ZrTiSi2 [Pmm2] was studied in DFT (PBEsol), where its enthalpy of formation equals -0.6 eV per atom.

Zr3ZnN2 [P6_3/mmc] was studied in PET-MAD-S 1.6 (machine-learned potential), where its enthalpy of formation equals -1.4 eV per atom.

Within DFT-LDA, Pt5Ge [Cmmm] (remark: doubtful: it includes the strain energy of another functional's geometry) is found to have an enthalpy of formation of -0.1 eV per atom.

Pb2Sn2TeSSe2 [Cm] was studied in SevenNet-l3i5 (machine-learned potential) (remark: doubtful: it includes the strain energy of another functional's geometry), where its enthalpy of formation equals -0.4 eV per atom.

Within AM05, Ge3C4 [C2/m] (remark: doubtful: it includes the strain energy of another functional's geometry) is found to have an enthalpy of formation of 0.6 eV per atom.

TiInBr6 [R-3] was studied in optB88-vdW, where its enthalpy of formation equals -1.4 eV per atom.

Within DFT (PBEsol), Pb4Zn2Se3Te3 [C2/m] is found to have an enthalpy of formation of -0.3 eV per atom.

Within r2SCAN meta-GGA, Ir4Sb4TeS3 [R3] is found to have an enthalpy of formation of -0.5 eV per atom.

Within DFT (PBEsol), ZnIn2GeO6 [R3] is found to have an enthalpy of formation of -1.6 eV per atom.

TiMnRhGe [F-43m] was studied in r2SCAN meta-GGA, where its enthalpy of formation equals -0.5 eV per atom.

Within DFT-LDA, In2Al3AsSb4 [Cm] (remark: doubtful: it includes the strain energy of another functional's geometry) is found to have an enthalpy of formation of -0.2 eV per atom.

Within HSE06 hybrid DFT, powellite (CaMoO4) is found to have an enthalpy of formation of -2.6 eV per atom. Experimentally, it has a formation enthalpy of -1541.4 kJ/mol (single crystal, 298 K).